DFT results

| Formula | Symmetry | System | Method | Result | expt. |
|---|---|---|---|---|---|
| LaY2Sn | P4/mmm | - | PBEsol | DOS near EF (about ±0.2 eV) 1.198 states/eV per atom; polarization-averaged intraband plasma energy 3.799 eV; ħω_p,ab 4.265 eV; c-axis Drude plasma frequency 2.629 eV; bulk resistivity × MFP, directional mean 13.38 10⁻¹⁶ Ω m²; basal-plane ρλ 11.17 10⁻¹⁶ Ω m² | - |
| YIn2GaN4 | Pm | - | M11 | computed energy gap 6.91 eV | - |
| AgCuSc2Se4 | I-42m | - | PBEsol | average high-frequency dielectric constant 8.391; directionally averaged long-wavelength refractive index 2.897 | - |
| NbPt2Al3 | P4/mmm | - | PBEsol | atomic volume 15.0 Å³/atom | - |
| LiLa2AuO2Se2 | P-4m2 | +0.8% biaxial strain parallel to (001) | HSE06 | computed lowest direct bandgap 2.142 eV | - |
| V3Mo5 | P4/mmm | - | r2SCAN+rVV10+SOC | atomic volume 14.5 Å³/atom | - |
| Ru3NiSi2 | P-4m2 | - | PET-OMat-S (machine-learned potential) | c44 25.63 GPa; Voigt-Reuss-Hill Poisson ratio ν_VRH 0.406; isotropic aggregate VP 5.649 km s⁻¹; S-wave velocity of the polycrystalline material 2.249 km s⁻¹; Debye temperature from elastic wave velocities 312.4 K | - |
| SrTa2O6 | P4/mmm | - | r2SCANh | computed lowest direct bandgap 4.065 eV | SrTa2O6 (orthorhombic, Pnma): band gap = 4.4 eV |
| NbW | Cmmm | - | r2SCAN | atomic volume 16.7 Å³/atom | - |
| ScTaO4 | I41md | - | r2SCAN | E_f -3.46 eV/atom | - |
| Au5Pd | R32 | - | SevenNet-l3i5 (machine-learned potential) | lowest zone-center optical phonon frequency (negative if imaginary) 38.58 cm-1 | - |
| GaAl4As4Bi | I-4m2 | - | PET-OMat-S (machine-learned potential) | lowest zone-center optical phonon frequency (negative if imaginary) 46.08 cm-1; lattice thermal conductivity at 300 K, averaged over x, y and z 15.21 W/m·K; in-plane (⊥ c) lattice thermal conductivity at 300 K 19.15 W/m·K; average κL at 300 K (isotopically pure) 15.30 W/m·K | - |